BaHfSe₃ (Pnma), NM calculation; r2SCAN+rVV10; density: 6.79 g/cm³; cohesive energy: 5.35 eV/atom
NaSc₂AsS₂ (R3m); DFT-r2SCAN; density: 3.38 g/cm³; energy above competing phases: 37 meV/atom; cohesive energy: 4.82 eV/atom
GeSb₂ (P-3m1); r2SCAN+rVV10; density: 6.91 g/cm³; energy above competing phases: 137 meV/atom; cohesive energy: 3.08 eV/atom; states at Fermi level: 0.46 per eV per atom
AuBe₂ (Fd-3m); DFT-r2SCAN; density: 10.86 g/cm³; energy above competing phases: 9 meV/atom; cohesive energy: 3.79 eV/atom; states at Fermi level: 0.12 per eV per atom
Nb₇Bi (Im-3m); DFT-r2SCAN; density: 9.54 g/cm³; energy above competing phases: 49 meV/atom; cohesive energy: 5.89 eV/atom; states at Fermi level: 0.70 per eV per atom
KTa(BO3)2 (R-3c), no spin; DFT-r2SCAN; density: 4.46 g/cm³; cohesive energy: 6.59 eV/atom
Nb₅C₄N (C2/m); DFT-r2SCAN; density: 7.83 g/cm³; cohesive energy: 7.49 eV/atom; states at Fermi level: 0.381 per eV per atom
LiVCl6 (R-3); r2SCAN+rVV10; density: 2.66 g/cm³; energy above competing phases: 49 meV/atom; cohesive energy: 3.24 eV/atom
SrPt₂B₂C (I4/mmm); DFT-r2SCAN; density: 10.52 g/cm³; energy above competing phases: 39 meV/atom; cohesive energy: 6.09 eV/atom; states at Fermi level: 0.13 per eV per atom
HgSn2Ge4SiAs2 (I-4m2); DFT-r2SCAN; density: 5.80 g/cm³; cohesive energy: 3.26 eV/atom; states at Fermi level: 0.045 per eV per atom
Mo3Al2Si4 (C222); DFT-r2SCAN; density: 6.03 g/cm³; energy above competing phases: 5 meV/atom; cohesive energy: 5.18 eV/atom; states at Fermi level: 0.46 per eV per atom
RbBaBi (P4/nmm); DFT-r2SCAN; density: 4.46 g/cm³; cohesive energy: 2.53 eV/atom
WMoO₂S₂ (Pmc2₁); r2SCAN+rVV10; density: 7.26 g/cm³; energy above competing phases: 144 meV/atom; cohesive energy: 5.78 eV/atom
Mg₂VO₃ (Immm); r2SCAN+U; density: 4.27 g/cm³; energy above competing phases: 5 meV/atom
Lu₂Y₂C₃ (I2₁3); DFT-r2SCAN; density: 8.02 g/cm³; energy above competing phases: 37 meV/atom; cohesive energy: 6.11 eV/atom
Li12Ca2La2Te3 (P4/nmm); DFT-PBEsol; density: 2.85 g/cm³; energy above competing phases: 24 meV/atom; states at Fermi level: 0.48 per eV per atom